* Sc$_{3}$MgB$_{4}$N$_{2}$ (R-3m): r2SCAN formation energy -1.16 eV per atom
* Ga$_{6}$GeAs$_{4}$Se$_{5}$ (C2), wavelength: 580, thickness: 500, diameter: 5, bias: 0, gap: HSE06, bands: semilocal, shift: -0.2: HSE06, with r2SCAN's spin-orbit correction and a shift set by hand (remark: with an input set by hand) calculated band gap in the photodiode 1.24 eV
* Sr$_{3}$HfV$_{2}$O$_{9}$(10-12) surface (P-3m1): r2SCAN surface energy 1.27 J/m²
* 3R-CuRhO$_{2}$: HSE06 calculated least direct gap 3.04 eV, density 7.07 g/cm³, energy above competing phases -79 meV/atom
* PbBi2Te4 (R-3m): HSE06+D3 calculated least direct gap 0.77 eV, density 8.29 g/cm³, energy above competing phases 2 meV/atom; vs expt.: density 7.93 g/cm³ (trigonal, X-ray density)
* MAX-phase V$_{2}$GeC: r2SCAN bulk modulus 196 GPa; vs expt.: bulk modulus 165 GPa (MAX phase)
* Sr2NiPdH6 (Fm-3m): r2SCAN ratio of the second-greatest to the greatest of the three principal plasma energies 1, share of sunlight that a flat surface absorbs 45 %, transmittance of daylight through a film 200 nm thick 1 %, plasmonic quality −ε1/ε2 at 555 nm 0.00, reflectance at 555 nm 20 %, contrast of the reflectance between polarisations at 555 nm 0 points
* BaSr$_{3}$Sc$_{2}$Ga$_{2}$O$_{10}$ (P1), temperature: 300: HSE06 lattice thermal conductivity along c at 300 K by the Boltzmann equation in HSE06 2.29 W/(m K)